Calculated properties

r2SCAN, averaged at 300 K run on cadmium metagermanate ilmenite (No. 148) finished: avg. m_h* = 3.03 mₑ
r²SCAN run on NaIrS2 (P63/mmc) finished: density = 6.36 g/cm3, energy relative to competing phases = 24 meV/atom, atomization energy per atom = 4.37 eV per atom
r²SCAN run on trigonal Lu3Ru3GeAs2 (No. 156) finished: average volume per atom = 21.1 A^3/atom
r²SCAN run on monoclinic B4P4N4Se3 (No. 8) finished: magnetic moment = 0.00 μB/atom
r2SCAN, averaged at 300 K run on alpha-bismuth fluoride finished: avg. m_h* = 2.07 mₑ
optB86b-vdW run on trigonal CuThCl (No. 164) finished: density = 7.41 g/cm3, energy relative to competing phases = 79 meV/atom, density of states at the Fermi level = 0.84 per eV per atom
r2SCAN+rVV10 run on RbBrCl2 (Pnma) finished: bulk modulus K = 15 GPa
r²SCAN run on monoclinic Mo3O9·H2O (No. 8) finished: calculated VBM–CBM gap = 2.66 eV
r²SCAN run on KNbMoO6 (P1) finished: static dielectric constant = 37.7
r²SCAN run on LaNi2N2 (I-4m2), element: Ni finished: average Ni 2p3/2 screening shift = -0.60 eV
r2SCAN+rVV10, from the Fermi surface run on ReCu3Al2 (P4/nmm) finished: mean free-carrier plasma frequency ω_pl = 5.21 eV
r²SCAN run on cubic ordered Sr0.5Ca0.5 (No. 221) finished: calculated VBM–CBM gap = 0.00 eV
r2SCAN with independent particles and HSE06's gap, at long wavelengths run on trigonal CaTa2O6 (calcium metatantalate) (No. 162), gap: HSE06, wavelength: 589, thickness: 500 finished: n(0) (IPA) = 1.98, long-wavelength birefringence in the independent-particle approximation = 0.135
GGA-PBEsol run on rock-salt InSe (Fm-3m) finished: ξ_clean = 67 nm, λ_ep⟨(ħω)²⟩ = 123 meV², spread of SC gap Δ(k) over the FS = 22 %, clean-limit London penetration depth = 43 nm, ω_ln = 8.8 meV
GGA-PBEsol run on tetragonal Pt7Al (No. 123) finished: electrical resistivity of a square nanowire 8 nm wide at room temperature = 31.4 uOhm cm
GGA-PBEsol run on monoclinic CaLuAgS3 (No. 12) finished: E_f = -1.59 eV per atom